Computed values

We ran r²SCAN+rVV10 on K₃TaSeS₃ [R3m, rhombohedral] and found that its hydrostatic piezoelectric coefficient dh is 0.3 pC/N, its lowest eigenvalue of the piezoelectric strain tensor d_3jk (field along polar axis 3) is -8.0 pC/N and its maximum thickness-shear mode (TSM) coupling k² is 39.2 %.

We ran r2SCAN on LiYMgMoN₄ [Pc, monoclinic] and found that its hydrostatic piezoelectric coefficient dh is 44.3 pC/N, its max. piezoelectric shear coefficient d_shear is 240.1 pC/N and its maximum thickness-shear mode (TSM) coupling k² is 66.3 %.

When wurtzite MgTe [P6₃mc, hexagonal] is calculated with r2SCAN, the hydrostatic piezoelectric coefficient dh is 0.0 pC/N, the lowest eigenvalue of the piezoelectric strain tensor d_3jk (field along polar axis 3) is -3.1 pC/N, the max. piezoelectric shear coefficient d_shear is 9.1 pC/N, the maximum thickness-shear mode (TSM) coupling k² is 2.0 % and the figure of merit for sensing in a substrate-clamped film is 3.1 GV/m.

When Na₂SnGeI₃Br₃ [R3, rhombohedral] is calculated with r²SCAN+rVV10, the hydrostatic piezoelectric coefficient dh is 104.4 pC/N, the lowest eigenvalue of the piezoelectric strain tensor d_3jk (field along polar axis 3) is 19.6 pC/N, the max. piezoelectric shear coefficient d_shear is 89.2 pC/N and the maximum thickness-shear mode (TSM) coupling k² is 28.2 %.

We ran r2SCAN on ScAlN2 [Pna21] and found that its hydrostatic piezoelectric coefficient dh is 14.5 pC/N, its lowest eigenvalue of the piezoelectric strain tensor d_3jk (field along polar axis 3) is -19.9 pC/N, its max. piezoelectric shear coefficient d_shear is 52.8 pC/N, its maximum thickness-shear mode (TSM) coupling k² is 41.1 % and its figure of merit for sensing in a substrate-clamped film is 18.5 GV/m.

We ran r2SCAN on Zn(OH)₂·H₂O [Cc, monoclinic] and found that its hydrostatic piezoelectric coefficient dh is 6.2 pC/N, its max. piezoelectric shear coefficient d_shear is 12.4 pC/N and its maximum thickness-shear mode (TSM) coupling k² is 5.4 %.

When Si₂C₅ [Pna2₁, orthorhombic] is calculated with r2SCAN, the hydrostatic piezoelectric coefficient dh is 24.5 pC/N, the lowest eigenvalue of the piezoelectric strain tensor d_3jk (field along polar axis 3) is 3.2 pC/N, the max. piezoelectric shear coefficient d_shear is 17.9 pC/N and the maximum thickness-shear mode (TSM) coupling k² is 7.3 %.

When LiHoMgWN₄ [Pc, monoclinic] is calculated with r2SCAN, the hydrostatic piezoelectric coefficient dh is 42.1 pC/N, the max. piezoelectric shear coefficient d_shear is 197.4 pC/N and the maximum thickness-shear mode (TSM) coupling k² is 66.0 %.